Compound  Symmetry  System  Functional  Remark  Isotropic ²⁹Si hyperfine coupling a [MHz]  Axial ²⁹Si hyperfine coupling b (A∥ = a + 2b) [MHz]
Si (silicon)  -  Y interstitial, charge +2, spin 1/2, about C3v symmetry, nucleus: Si with 4 Si at 2.31 to 2.54 Å and 1 Y at 2.55 Å, 2.55 Å from the atom with the most spin  r²SCAN on HSE06 geometries  the isotropic part lacks core polarization  -97.1  -4.55
4H-silicon carbide  -  Ni atom occupying a Si lattice site, 4H polytype, charge -1, spin 3/2, on the hexagonal site of Si, about C3v symmetry, nucleus: Si with 4 C at 1.88 to 1.89 Å, 6.17 Å from the atom with the most spin, mean of 3 alike  r²SCAN on HSE06 geometries  the isotropic part lacks core polarization  -1.64  -0.15
alpha-quartz SiO2  P3221  Cu on Si's site, charge -2, spin 1/2, about C2 symmetry, nucleus: Si with 4 O at 1.59 to 1.62 Å, 5.94 Å from the atom with the most spin, mean of 2 alike  HSE06  the isotropic part lacks core polarization  -0.57  -0.11
β-silicon nitride  -  Y atom occupying a Si lattice site, charge 0, spin 1/2, about Cs symmetry, nucleus: Si with 4 N at 1.70 to 1.73 Å, 1.73 Å from the atom with the most spin  DD-PBE0 on HSE06 geometries  the isotropic part lacks core polarization  23.9  0.40
orthorhombic Si$_{2}$N$_{2}$O (disilicon dinitride oxide)  Cmc2$_{1}$, #36  O vacancy adjacent to the O vacancy, charge +1, spin 1/2, about Cs symmetry, nucleus: Si with 3 N at 1.69 to 1.70 Å, with the most spin, mean of 2 alike  HSE06  this charge is never the stable one; the isotropic part lacks core polarization  -153  -21.9
zinc-blende Si$_{0.5}$Ge$_{0.5}$  -  Ge vacancy, an ordered alloy, charge -1, spin 1/2, about Cs symmetry, nucleus: Si with 4 Ge at 2.40 to 2.43 Å, 4.14 Å from the atom with the most spin  PBEsol on HSE06 geometries  a lower, rearranged state exists; the state is in doubt; the ground state is unsure; the isotropic part lacks core polarization  -21.1  -4.08